* Si(100)-(2×1), with one H on each dimer atom, etch step (*Si)2(*SiH)Si• + Cl2(g) → (*Si)2(*SiH)SiCl + Cl(g) (the dangling bond taking Cl from Cl2), 1.18 nm² cell: transition-state theory on HSE06-D3(BJ)//r²SCAN+rVV10 (remark: this method missed its lab check on barriers; its electronic state is in doubt; semilocal DFT tends to lower or remove radicals' barriers; without the halogen atom's spin-orbit coupling) log10 of the elementary-step rate per free surface site in s⁻¹ from the gas at p = 1 Torr and T = 25 °C 3.3, log10 of the elementary-step rate per free surface site in s⁻¹ from the gas at p = 1 Torr and T = 250 °C 3.0, log10 of the elementary-step rate per free surface site in s⁻¹ from the gas at p = 1 Torr and T = 600 °C 3.0